DFT results

Ti2AlN (P63/mmc), (10-10) surface by r²SCAN => H adsorption energy (r2SCAN) -0.88 eV, OH adsorption energy using the regularized-restored SCAN (r²SCAN) functional -2.082 eV, E_ads(H) − E_ads(OH) (r²SCAN) 1.20 eV
SrMg6Si2 (P4/mmm), (112) slab by r²SCAN => H adsorption energy (r2SCAN) -0.50 eV, S adsorption energy (r2SCAN) -2.38 eV, E_ads(H) − E_ads(S) (r2SCAN) 1.88 eV
BaCo2Ge2 (I4/mmm), (001) surface by r²SCAN => H adsorption energy (r2SCAN) -0.12 eV, S adsorption energy (r2SCAN) -1.93 eV, E_ads(H) − E_ads(S) (r2SCAN) 1.81 eV
DyCoSi2 (Cmcm) by r²SCAN => H adsorption energy (r2SCAN) -0.54 eV
Hf2NbMn8Al (P3m1), (0001) slab by r²SCAN => H adsorption energy (r2SCAN) -0.90 eV, S adsorption energy (r2SCAN) -2.87 eV, E_ads(H) − E_ads(S) (r2SCAN) 1.98 eV
GdFe2GeC (Cmcm), (112) surface by r²SCAN => H adsorption energy (r2SCAN) -0.948 eV, CO adsorption energy using the regularized-restored SCAN (r²SCAN) functional -2.28 eV, E_ads(H) − E_ads(CO) (r²SCAN) 1.33 eV
Zr4AlSi (I422) by r²SCAN => H adsorption energy (r2SCAN) -1.26 eV
Hf2Ta2C3 (C2/m) by r²SCAN (remark: −1.45 eV on another face) => H adsorption energy (r2SCAN) -0.858 eV
Sn3Mo15Se19 (P21/m), (10-1) surface by r²SCAN => H adsorption energy (r2SCAN) 0.18 eV
famatinite-type Cu3AsSe4, (102) slab by r²SCAN => H adsorption energy (r2SCAN) -0.306 eV
La4Pt3 (R-3c), (21-31) surface by r²SCAN => H adsorption energy (r2SCAN) -0.64 eV, O adsorption energy (r2SCAN) -2.80 eV, E_ads(H) − E_ads(O) (r2SCAN) 2.16 eV
W2As3 (C2/m), (100) slab by r²SCAN => H adsorption energy (r2SCAN) 0.00 eV
Nb3Se4 (P6_3/m), (10-10) slab by r²SCAN => H adsorption energy (r2SCAN) -1.00 eV, N adsorption energy (r2SCAN) -1.97 eV, E_ads(H) − E_ads(N) (r2SCAN) 0.967 eV
Tm5URu6 (Immm), (001) slab by r²SCAN => H adsorption energy (r2SCAN) -1.05 eV, CO adsorption energy using the regularized-restored SCAN (r²SCAN) functional -2.615 eV, E_ads(H) − E_ads(CO) (r²SCAN) 1.57 eV
ErAgPb (P-62m), (11-21) surface by r²SCAN => H adsorption energy (r2SCAN) -0.91 eV, OOH adsorption energy using the regularized-restored SCAN (r²SCAN) functional 1.085 eV, E_ads(H) − E_ads(OOH) (r²SCAN) -2.00 eV
SrPd5Sn3 (Pnma), (100) slab by r²SCAN => H adsorption energy (r2SCAN) -0.19 eV
HfTi2Ge (Cmcm), (010) slab by r²SCAN => H adsorption energy (r2SCAN) -0.52 eV
Hf5Sn4 (P6_3/mcm), (10-10) slab by r²SCAN => H adsorption energy (r2SCAN) -1.31 eV
CuPdO2 (Pmna), (111) slab by r²SCAN => H adsorption energy (r2SCAN) -1.076 eV
Hf4GaC2 (Cmcm), (130) surface by r²SCAN => H adsorption energy (r2SCAN) -1.381 eV
Ti2C (I4_1/amd), (100) slab by r²SCAN => H adsorption energy (r2SCAN) -1.081 eV
HfCuGe (Pnma), (210) slab, slab: large by r²SCAN => H adsorption energy (r2SCAN) -0.625 eV
NaNi6Ge4 (R-3m), slab: large by r²SCAN => H adsorption energy (r2SCAN) -0.799 eV, CO adsorption energy using the regularized-restored SCAN (r²SCAN) functional -1.92 eV, E_ads(H) − E_ads(CO) (r²SCAN) 1.12 eV
Co10AlB3 (Fm-3m), (111) slab by r²SCAN => H adsorption energy (r2SCAN) -0.859 eV, CO adsorption energy using the regularized-restored SCAN (r²SCAN) functional -2.14 eV, E_ads(H) − E_ads(CO) (r²SCAN) 1.28 eV